Simulation summary

At the HSE06 + spin-orbit coupling level, CB electrons in NaBC6H3F5 in P2_1 shows a Seebeck coefficient (1e+18 cm⁻³ doping, 900 K) of -583 uV/K, a Seebeck coefficient (1e+19 cm⁻³ doping, 900 K) of -386 uV/K, a Seebeck coefficient (1e+20 cm⁻³ doping, 900 K) of -196 uV/K and a Seebeck coefficient (1e+21 cm⁻³ doping, 900 K) of -56 uV/K.
At the r2SCAN+U level, La5W2O12 in C2/m shows a calculated lowest direct bandgap of 1.07 eV and a calculated E_gap with SO coupling of 1.01 eV.
At the r2SCAN+rVV10 level, ordered MoSe0.5S1.5 in P3m1 (T = 300 K) shows a median mean free path Λ of thermal energy carriers of 150 nm, a median v_g (heat carriers) of 3.4 km s⁻¹ and a median heat-carrier lifetime of 34 ps.
At the HSE06 + spin-orbit coupling level, holes in Cs(NH3)NH2 in Pnma (remark: The holes are so heavy that they may hop rather than move in bands, which the calculation assumes) shows a Seebeck coefficient (1e+18 cm⁻³ doping, 300 K) of 790 uV/K, a Seebeck coefficient (1e+19 cm⁻³ doping, 300 K) of 591 uV/K, a Seebeck coefficient (1e+20 cm⁻³ doping, 300 K) of 393 uV/K and a Seebeck coefficient (1e+21 cm⁻³ doping, 300 K) of 196 uV/K.
At the hybrid DFT (HSE06) level, the XPS P 2p3/2 signal of Zr2AsPS2 in Imm2 shows a binding energy relative to the Fermi level of 128.14 eV.
At the HSE06 + spin-orbit coupling level, CB electrons in Cu2GeSe3 in Cc shows a Seebeck coefficient (1e+18 cm⁻³ doping, 900 K) of -162 uV/K, a Seebeck coefficient (1e+19 cm⁻³ doping, 900 K) of -232 uV/K and a Seebeck coefficient (1e+20 cm⁻³ doping, 900 K) of -164 uV/K.
According to DFT (r2SCAN), ullmannite-type PdSbTe (remark: without LO-TO splitting) has a highest phonon wavenumber at q = 0 (without LO–TO splitting) of 171 cm-1.
According to DFT (r2SCAN), YMoB4 in Pbam (T = 600 K) has a median mean free path Λ of thermal energy carriers of 79 nm, a median v_g (heat carriers) of 5.0 km s⁻¹ and a median heat-carrier lifetime of 16 ps.
According to HSE06 + spin-orbit coupling, CB electrons in AlSiSe3 in P-31m has a maximum PF/τ at 300 K of 17 ×10¹⁰ W/(m K² s), a maximum PF/τ at 600 K of 51 ×10¹⁰ W/(m K² s) and a maximum PF/τ at 900 K of 85 ×10¹⁰ W/(m K² s).
At the DFT (r2SCAN) level, FeSi4P4 in P1 (T = 300 K) shows a size of cubic forces relative to harmonic forces in per cent for classical thermal motion of 13, a percent of heat-carrying phonon scattering due to four-phonon processes of 3 and a percentage of κ_lat carried by phonon coherences of 0.00.
According to r2SCAN+rVV10, YVSe4 in P-1 (T = 600 K) has a wavenumber below which vibrational modes carry 50% of the heat current of 24 cm-1 and a wavenumber below which vibrational modes carry 90% of the heat current of 76 cm-1.
At the DFT (r2SCAN) level, Cu2(AsO4)Cl in P2_1/m shows a root-mean-square displacement of oxygen atoms along a at 298 K of 0.112 Å, a root-mean-square displacement of oxygen atoms along b at 298 K of 0.116 Å, a r.m.s. amplitude of thermal vibration of O along the c-axis at T = 298 K of 0.095 Å, a root-mean-square displacement of chlorine atoms along a at 298 K of 0.093 Å, a root-mean-square displacement of chlorine atoms along b at 298 K of 0.120 Å and a r.m.s. amplitude of thermal vibration of Cl along the c-axis at T = 298 K of 0.106 Å.
According to r2SCAN + spin-orbit coupling, holes in BaNb4O11 in P6_322 has a maximum PF/τ at 300 K of 15 ×10¹⁰ W/(m K² s), a maximum PF/τ at 600 K of 23 ×10¹⁰ W/(m K² s) and a maximum PF/τ at 900 K of 23 ×10¹⁰ W/(m K² s).
According to HSE06 + spin-orbit coupling, CB electrons in OsTe2 in Pnnm has a maximum PF/τ at 300 K of 5.3 ×10¹⁰ W/(m K² s), a maximum PF/τ at 600 K of 22 ×10¹⁰ W/(m K² s) and a maximum PF/τ at 900 K of 44 ×10¹⁰ W/(m K² s).
According to r2SCAN and HSE06, Ca7CuPt2O12 in C2 (remark: signs depend on the cell's orientation) has an e34 of -0.16 C/m² and an e36 of -0.08 C/m².
According to DFT (r2SCAN), BiB3O6 in Pca21 (at 600 K) has a phonon thermal conductivity of 3.3 W/mK, a phonon thermal conductivity of the isotopically pure crystal of 3.3 W/mK, a lattice thermal conductivity κ_L for 100 nm grains of 3.0 W/mK, a lattice thermal diffusivity (D_lat) of 0.85 mm²/s, an isochoric heat capacity Cv of 3.83 MJ/(m³ K) and a heat-capacity-weighted anharmonic phonon linewidth as a percentage of frequency of 2.4.
At the DFT (r2SCAN) level, BaGaAlO4 in C2 shows a highest phonon frequency ω_max of 902 cm-1, a frequency of the uppermost LO branch as q → 0 of 893 cm-1, an average phonon frequency of 371 cm-1, a first-moment Debye temperature of 712 K, a width of the largest phonon bandgap of 42 cm-1 and a vibrational zero-point energy of 69.1 meV per atom.
At the r2SCAN+rVV10 level, KCdCl3 in Pnma shows an average second-order on-site IFC of K atoms of 29 N/m, an average second-order on-site IFC of Cd atoms of 93 N/m and an average second-order on-site IFC of Cl atoms of 59 N/m.
At the HSE06 + spin-orbit coupling level, Bi4As2S3 in P-3m1 shows a S (undoped, τ ∝ 1/DOS, 300 K) of -135 uV/K, a S (undoped, τ ∝ 1/DOS, 600 K) of -90 uV/K and a S (undoped, τ ∝ 1/DOS, 900 K) of -109 uV/K.
At the HSE06 + spin-orbit coupling level, CB electrons in α-La2S3 shows a Seebeck coefficient (1e+18 cm⁻³ doping, 300 K) of -388 uV/K, a Seebeck coefficient (1e+19 cm⁻³ doping, 300 K) of -198 uV/K and a Seebeck coefficient (1e+20 cm⁻³ doping, 300 K) of -62 uV/K.
In the lab, Fe2O3 (γ (cubic, spinel type), Fd-3m) shows a saturation moment per atom of 0.478 μB (at saturation). At the r2SCAN+U level, Rh2O3(II)-type Fe2O3 in Pbcn shows a net magnetic moment μ of 0.00 μB per atom.
At the DFT (r2SCAN) level, BaNiC2 in Amm2 shows a stiffness coefficient c44 of 87.8 GPa, a stiffness coefficient c55 of 44.9 GPa and a stiffness coefficient c66 of 41.5 GPa.
According to HSE06 + spin-orbit coupling, CB electrons in SrPtSi in P2_13 has a Seebeck coefficient (1e+18 cm⁻³ doping, 300 K) of 6 uV/K, a Seebeck coefficient (1e+19 cm⁻³ doping, 300 K) of 6 uV/K, a Seebeck coefficient (1e+20 cm⁻³ doping, 300 K) of 6 uV/K and a Seebeck coefficient (1e+21 cm⁻³ doping, 300 K) of 6 uV/K.
According to DFT (r2SCAN), AgMgRhF6 in P-31c has a maximum polar-mode LO frequency ω_LO of 571 cm-1.